Computed values

With LAK on r2SCAN geometries, we obtain for an O atom (bonded to 1 In and 3 Zn; 3.36 Å from the defect) at an O vacancy holding two H (charge +2; as one H on metal and a hydroxyl; the missing O was bonded to 2 In and 2 Zn; nearest metals Zn at 1.9 Å, Zn at 1.9 Å, In at 2.6 Å, In at 2.9 Å and Zn at 3.3 Å) in amorphous ternary oxide containing indium and zinc in a mole ratio of 1 to 5 (remark: such values missed their lab check; a learned potential made the glass) a ¹⁷O NMR quadrupolar coupling parameter C_Q of -1.72 MHz.

Calculations on an O atom (bonded to 2 In and 1 Ga at 1.83 to 2.15 Å) in non-crystalline In–Ga–Zn oxide with [In]:[Ga]:[Zn] = 2:1:3 (melt-quench model no. 5, without defects) with DFT-r2SCAN (remark: such values missed their lab check; a learned potential made the glass) yield a ¹⁷O NMR quadrupolar coupling parameter C_Q of 3.29 MHz and a ηQ of 0.74.

Calculations on an O atom (bonded to 3 In and 1 Zn; 3.13 Å from the defect) at an O vacancy with one H 2.2 Å away (charge -1; as H on metal; the missing O was bonded to 1 In, 1 Ga and 1 Zn; the metals nearest to the vacant site are In at 1.6 Å, Ga at 1.7 Å, Zn at 2.5 Å, Zn at 2.7 Å and Ga at 3.7 Å) in amorphous InGaZnO4 with LAK on r2SCAN geometries (remark: such values missed their lab check; a learned potential made the glass; metals trap two of the electrons, and in HSE06 such forms are almost never as stable as charge +1; the sign means little, as η is near 1) yield a ¹⁷O NMR quadrupolar coupling parameter C_Q of 2.50 MHz.

Calculations on an O atom (bonded to 3 Ga at 1.86 to 1.88 Å) in amorphous Ga-Zn oxide (Ga:Zn = 5:1) (defect-free, quenched sample 3) with DFT-r2SCAN (remark: such values missed their lab check; a learned potential made the glass) yield a ¹⁷O NMR quadrupolar coupling parameter C_Q of 5.14 MHz and a ηQ of 0.26.

With DFT-r2SCAN, we obtain for an O atom (bonded to 1 Ga and 2 Zn at 1.80 to 1.96 Å) (the lower in coupling of 2 such) in amorphous ternary oxide containing gallium and zinc in a mole ratio of 1 to 1 (melt-quench model no. 7, without defects) (remark: such values missed their lab check; a learned potential made the glass; the sign means little, as η is near 1) a ¹⁷O NMR quadrupolar coupling parameter C_Q of 4.16 MHz and a ηQ of 0.93.

With HSE06 on r2SCAN geometries, we obtain for an O atom (bonded to 1 In, 1 Ga and 1 Zn; 2.69 Å from the defect) at interstitial H (charge -1; as H on metal; nearest metals Zn at 1.6 Å, In at 2.0 Å, Zn at 2.7 Å, Zn at 2.8 Å and Zn at 3.1 Å) in non-crystalline In–Ga–Zn oxide with [In]:[Ga]:[Zn] = 4:2:3 (remark: such values missed their lab check; a learned potential made the glass; usually not the lowest form at this charge; includes a lasting rearrangement of the glass; the sign means little, as η is near 1) a ¹⁷O NMR quadrupolar coupling parameter C_Q of 4.68 MHz.

With HSE06 on r2SCAN geometries, we obtain for an O atom (neighbours Zn at 1.96 Å (which has 4 O), Zn at 1.99 Å (3 O), In at 2.11 Å (5 O), In at 2.46 Å (6 O); 3.05 Å from the defect) at interstitial H (charge -1; as H on metal; nearest metals Zn at 1.6 Å, Zn at 1.7 Å, Ga at 3.0 Å, Ga at 3.1 Å and Zn at 3.6 Å) in amorphous In-Ga-Zn oxide (In:Ga:Zn = 1:1:4) (remark: such values missed their lab check; a learned potential made the glass; usually not the lowest form at this charge) a ¹⁷O NMR quadrupolar coupling parameter C_Q of 1.92 MHz and a ηQ of 0.59.

Calculations on an O atom (bonded to 1 In and 2 Ga; 2.78 Å from the defect) at an O vacancy (charge 0; the missing O was bonded to 1 In and 2 Ga; nearest metals Ga at 1.4 Å, In at 1.7 Å, Ga at 2.6 Å, Ga at 3.5 Å and Ga at 3.5 Å) in amorphous ternary oxide containing indium and gallium in a mole ratio of 1 to 5 with HSE06 on r2SCAN geometries (remark: such values missed their lab check; a learned potential made the glass; includes a lasting rearrangement of the glass) yield a ¹⁷O NMR quadrupolar coupling parameter C_Q of 5.95 MHz.

With DFT-r2SCAN, we obtain for an O atom (bonded to 2 In and 2 Zn; 3.75 Å from the defect) at interstitial H (charge -1; as a hydroxyl; nearest metals Ga at 2.3 Å, Ga at 2.4 Å, In at 2.8 Å, In at 2.8 Å and Zn at 2.9 Å) in non-crystalline In–Ga–Zn oxide with [In]:[Ga]:[Zn] = 1:1:2 (remark: such values missed their lab check; a learned potential made the glass; it may ionize in a larger cell; metals trap two of the electrons, and in HSE06 such forms are almost never as stable as charge +1; includes a lasting rearrangement of the glass) a ¹⁷O NMR quadrupolar coupling parameter C_Q of 2.69 MHz and a ηQ of 0.03.

Calculations on an O atom (bonded to 1 In and 2 Ga; to 2 In and 1 Ga without the defect; 2.47 Å from the defect) at interstitial H (charge -1; as H on metal; nearest metals In at 1.8 Å, In at 2.1 Å, Ga at 2.7 Å, Ga at 2.8 Å and In at 3.2 Å) in non-crystalline In–Ga–Zn oxide with [In]:[Ga]:[Zn] = 2:3:1 with DFT-r2SCAN (remark: such values missed their lab check; a learned potential made the glass; the structure isn't a minimum in HSE06; usually not the lowest form at this charge; includes a lasting rearrangement of the glass) yield a ¹⁷O NMR quadrupolar coupling parameter C_Q of 4.89 MHz and a ηQ of 0.21.

Calculations on an O atom (bonded to 1 Ga and 2 Zn at 1.83 to 1.98 Å) in amorphous In-Ga-Zn oxide (In:Ga:Zn = 1:3:6) (defect-free, quenched sample 5) with HSE06 on r2SCAN geometries (remark: such values missed their lab check; a learned potential made the glass; the sign means little, as η is near 1) yield a ¹⁷O NMR quadrupolar coupling parameter C_Q of 5.10 MHz.

With DFT-r2SCAN, we obtain for an O atom (bonded to 3 In and 1 Zn at 1.98 to 2.30 Å) in non-crystalline In–Ga–Zn oxide with [In]:[Ga]:[Zn] = 3:2:1 (melt-quench model no. 8, without defects) (remark: such values missed their lab check; a learned potential made the glass) a ¹⁷O NMR quadrupolar coupling parameter C_Q of -1.11 MHz and a ηQ of 0.65.

With HSE06 on r2SCAN geometries, we obtain for an O atom (bonded to 1 In and 2 Ga; 2.75 Å from the defect) at interstitial H (charge -1; as H on metal; nearest metals In at 1.8 Å, In at 2.3 Å, Ga at 2.4 Å, Ga at 2.6 Å and Ga at 2.9 Å) in amorphous ternary oxide containing indium and gallium in a mole ratio of 3 to 1 (remark: such values missed their lab check; a learned potential made the glass; it may ionize in a larger cell; usually not the lowest form at this charge) a ¹⁷O NMR quadrupolar coupling parameter C_Q of 5.12 MHz.

With LAK on r2SCAN geometries, we obtain for an O atom (bonded to 2 Ga and 1 Zn; 1.66 Å from the defect) at an O vacancy with two H 3.4 and 5.8 Å away (charge +2; as one H on metal and a hydroxyl; the missing O was bonded to 2 Ga and 1 Zn; the metals nearest to the vacant site are Ga at 1.7 Å, Ga at 2.0 Å, Zn at 2.2 Å, Ga at 3.3 Å and Zn at 3.4 Å) in amorphous ternary oxide containing gallium and zinc in a mole ratio of 2 to 1 (remark: such values missed their lab check; a learned potential made the glass; includes a lasting rearrangement of the glass) a ¹⁷O NMR quadrupolar coupling parameter C_Q of 5.48 MHz.

With HSE06 on r2SCAN geometries, we obtain for an O atom (bonded to 3 In and 1 Ga at 1.96 to 2.34 Å) in amorphous ternary oxide containing indium and gallium in a mole ratio of 2 to 1 (melt-quench model no. 8, without defects) (remark: such values missed their lab check; a learned potential made the glass) a ¹⁷O NMR quadrupolar coupling parameter C_Q of 3.17 MHz.

With DFT-r2SCAN, we obtain for an O atom (bonded to 3 Ga; 3.70 Å from the defect) at interstitial H (charge -1; as H on metal; nearest metals Ga at 1.6 Å, Ga at 1.8 Å, Ga at 2.8 Å, Ga at 2.8 Å and Ga at 3.0 Å) in amorphous Ga₂O₃ (a-Ga₂O₃) (remark: such values missed their lab check; a learned potential made the glass; usually not the lowest form at this charge; includes a lasting rearrangement of the glass) a ¹⁷O NMR quadrupolar coupling parameter C_Q of 4.64 MHz and a ηQ of 0.42.

With DFT-r2SCAN, we obtain for an O atom (bonded to 2 In and 1 Ga; 2.96 Å from the defect) at an O vacancy with one H 3.7 Å away (charge -1; as H on metal; the missing O was bonded to 1 In and 2 Ga; the metals nearest to the vacant site are In at 1.5 Å, In at 2.0 Å, In at 2.4 Å, In at 3.3 Å and Ga at 3.3 Å) in amorphous ternary oxide containing indium and gallium in a mole ratio of 1 to 1 (remark: such values missed their lab check; a learned potential made the glass; it may ionize in a larger cell; metals trap two of the electrons, and in HSE06 such forms are almost never as stable as charge +1) a ¹⁷O NMR quadrupolar coupling parameter C_Q of 5.39 MHz and a ηQ of 0.35.

Calculations on an O atom (bonded to 4 Zn; 2.88 Å from the defect) at interstitial H (charge +1; as a hydroxyl; nearest metals Zn at 2.4 Å, Zn at 2.4 Å, Zn at 2.6 Å, In at 2.6 Å and In at 2.9 Å) in amorphous ternary oxide containing indium and zinc in a mole ratio of 1 to 3 with LAK on r2SCAN geometries (remark: such values missed their lab check; a learned potential made the glass) yield a ¹⁷O NMR quadrupolar coupling parameter C_Q of 2.59 MHz.

Calculations on an O atom (bonded to 2 In, 1 Ga and 1 Zn; 3.78 Å from the defect) at interstitial H (charge -1; as a hydroxyl; nearest metals Ga at 2.5 Å, Ga at 2.5 Å, Ga at 2.8 Å, In at 2.8 Å and In at 3.0 Å) in non-crystalline In–Ga–Zn oxide with [In]:[Ga]:[Zn] = 1:2:1 with HSE06 on r2SCAN geometries (remark: such values missed their lab check; a learned potential made the glass; it may ionize in a larger cell; metals trap two of the electrons, and in HSE06 such forms are almost never as stable as charge +1; includes a lasting rearrangement of the glass) yield a ¹⁷O NMR quadrupolar coupling parameter C_Q of -2.40 MHz.

With DFT-r2SCAN, we obtain for an O atom (bonded to 2 In and 2 Zn; 3.36 Å from the defect) at an O vacancy holding two H (charge +2; as one H on metal and a hydroxyl; the missing O was bonded to 2 In and 1 Zn; nearest metals Zn at 1.9 Å, In at 2.0 Å, In at 2.0 Å, In at 3.2 Å and Zn at 3.9 Å) in amorphous ternary oxide containing indium and zinc in a mole ratio of 1 to 2 (remark: such values missed their lab check; a learned potential made the glass) a ¹⁷O NMR quadrupolar coupling parameter C_Q of 1.73 MHz and a ηQ of 0.70.

With HSE06 on r2SCAN geometries, we obtain for an O atom (bonded to 2 In and 2 Zn at 2.01 to 2.20 Å) in non-crystalline In–Ga–Zn oxide with [In]:[Ga]:[Zn] = 10:1:1 (melt-quench model no. 6, without defects) (remark: such values missed their lab check; a learned potential made the glass; the sign means little, as η is near 1) a ¹⁷O NMR quadrupolar coupling parameter C_Q of -2.70 MHz.

Calculations on an O atom (bonded to 2 Ga and 1 Zn at 1.82 to 2.00 Å) (the higher in coupling of 2 such) in non-crystalline In–Ga–Zn oxide with [In]:[Ga]:[Zn] = 1:4:1 (melt-quench model no. 4, without defects) with DFT-r2SCAN (remark: such values missed their lab check; a learned potential made the glass; the sign means little, as η is near 1) yield a ¹⁷O NMR quadrupolar coupling parameter C_Q of 5.07 MHz and a ηQ of 0.98.

With LAK on r2SCAN geometries, we obtain for an O atom (bonded to 2 In and 1 Ga; 3.74 Å from the defect) at interstitial H (charge -1; as a hydroxyl; nearest metals In at 2.4 Å, Ga at 2.5 Å, In at 2.5 Å, In at 2.6 Å and Zn at 2.7 Å) in non-crystalline In–Ga–Zn oxide with [In]:[Ga]:[Zn] = 4:1:1 (remark: such values missed their lab check; a learned potential made the glass; it may ionize in a larger cell; metals trap two of the electrons, and in HSE06 such forms are almost never as stable as charge +1; includes a lasting rearrangement of the glass; the sign means little, as η is near 1) a ¹⁷O NMR quadrupolar coupling parameter C_Q of -3.09 MHz.

With HSE06 on r2SCAN geometries, we obtain for an O atom (bonded to 2 Ga and 1 Zn; 3.46 Å from the defect) at an O vacancy (charge +2; the missing O was bonded to 2 Ga and 1 Zn; nearest metals Ga at 1.9 Å, Zn at 2.2 Å, Zn at 3.3 Å, Zn at 3.5 Å and Zn at 3.5 Å) in amorphous Ga-Zn oxide (Ga:Zn = 1:5) (remark: such values missed their lab check; a learned potential made the glass; includes a lasting rearrangement of the glass) a ¹⁷O NMR quadrupolar coupling parameter C_Q of 5.60 MHz.